Hf2Ni9Sn in P4/mmm by SOGGA → near-Fermi-level density of states (DOS, window half-width ≈ 0.4 eV) 0.363 states/eV per atom
Rb4Hg2O in C2/m, (010) surface, 6.3 Å film by hybrid DFT (HSE06) → electron work function 2.04 eV
thorium disulphide (1 1 1) surface in #225, slab thickness = 11.4 Å by EV93 → electron affinity χ 3.08 eV
ordered Rb0.4Na0.6Br (0 1 0) surface in #12, slab thickness = 4.5 Å by DFT (r2SCAN) → electron affinity χ 1.22 eV